{"formula": "CaSnO3", "sg": "R-3", "case": "temperature: 300, carriers: electrons, doping: 19", "xc": "r²SCAN", "electron mobility μ_e at room temperature along the second-highest-mobility axis (AMSET) [cm²/(V s)]": 125, "ratio of POP to total scattering rate for electrons in the pristine crystal at room temperature [%]": 96, "electron POP scattering rate at room temperature (undoped crystal) [per ps]": 36.1, "electron drift mobility μ computed using AMSET at a carrier density of 10¹⁹ cm⁻³ and 300 K [cm²/(V s)]": 88, "electrical conductivity σ calculated with AMSET for 10¹⁹ cm⁻³ electron doping at room temperature [S/cm]": 141, "zT_max (n-type, 300 K, assumed κ_lat)": 0.09}
{"formula": "PbSb2O6-type CaSb2O6", "case": "temperature: 300, carriers: electrons, doping: 19", "xc": "r²SCAN", "electron mobility μ_e at room temperature along the second-highest-mobility axis (AMSET) [cm²/(V s)]": 76, "ratio of POP to total scattering rate for electrons in the pristine crystal at room temperature [%]": 96, "electron POP scattering rate at room temperature (undoped crystal) [per ps]": 57.8, "electron drift mobility μ computed using AMSET at a carrier density of 10¹⁹ cm⁻³ and 300 K [cm²/(V s)]": 64, "electrical conductivity σ calculated with AMSET for 10¹⁹ cm⁻³ electron doping at room temperature [S/cm]": 102, "zT_max (n-type, 300 K, assumed κ_lat)": 0.09}
{"formula": "Cd2SiO4", "sg": "I-42m", "case": "temperature: 300, carriers: electrons, doping: 19", "xc": "r²SCAN", "electron mobility μ_e at room temperature along the second-highest-mobility axis (AMSET) [cm²/(V s)]": 38, "ratio of POP to total scattering rate for electrons in the pristine crystal at room temperature [%]": 85, "electron drift mobility μ computed using AMSET at a carrier density of 10¹⁹ cm⁻³ and 300 K [cm²/(V s)]": 62, "electrical conductivity σ calculated with AMSET for 10¹⁹ cm⁻³ electron doping at room temperature [S/cm]": 100, "zT_max (n-type, 300 K, assumed κ_lat)": 0.08, "deformation potential constant E_1 for electrons [eV]": 3.3}